Task: estimate the DFT (PBEsol) result for nitrogen incorporated on the oxygen sublattice (N_O) (4-fold site) in güggenite (MgCu2O3) (1 in 24).
Answer: substitution energy 3.53 eV

Task: estimate the DFT (PBEsol) result for bromine incorporated on the selenium sublattice (Br_Se) (site 3 of 3) in ordered CdSe0.75Te0.25 (R3m) (1 in 12).
Answer: substitution energy 0.39 eV

Q: What does HSE06 hybrid DFT give for Ti substituting for Hf in VHf2TaC4 (R-3m) (1 in 8)?
A: The substitution energy is 0.08 eV.

Q: What does MACE-MPA-0 (machine-learned potential) give for Fe substituting for Si in Hf5Si3 (P63/mcm) (1 in 12)?
A: The substitution energy is 2.00 eV.

Q: What does PET-OMAD-S (machine-learned potential) give for bromine incorporated on the selenium sublattice (Br_Se) (site 1 of 2) in BeCdSe2 (Pmc21) (1 in 16) (remark: doubtful: this method may have relaxed the cell to another structure than the given one)?
A: The substitution energy is 0.32 eV.

Task: estimate the DFT (PBEsol) result for cobalt incorporated on the tantalum sublattice (Co_Ta) in beta-ditantalum nitride (1 in 18).
Answer: substitution energy 2.39 eV

Q: What does r2SCAN meta-GGA give for zinc incorporated on the silicon sublattice (Zn_Si) (site 2 of 2) in moganite (silicon dioxide) (1 in 18)?
A: The substitution energy is 9.78 eV.

Q: What does DFT (PBEsol) give for lithium incorporated on the silver sublattice (Li_Ag) in PdAg3 (P63/mmc) (1 in 18)?
A: The substitution energy is -0.64 eV.

Q: What does r2SCAN meta-GGA give for tungsten incorporated on the silicon sublattice (W_Si) in C54 titanium disilicide (Fddd) (1 in 24)?
A: The substitution energy is 1.97 eV.

Q: What does HSE06 hybrid DFT give for O substituting for N in Ba3CrN3 (P63/m) (1 in 12)?
A: The substitution energy is -2.91 eV.

Task: estimate the r2SCAN meta-GGA result for ruthenium incorporated on the tungsten sublattice (Ru_W) in D019 WIr3 (1 in 6).
Answer: substitution energy 1.67 eV

Q: What does DFT (PBEsol) give for Li substituting for Mg (next to 12 Mg) in Mg3Sc2Ru (P4/mmm) (1 in 27)?
A: The substitution energy is -0.04 eV.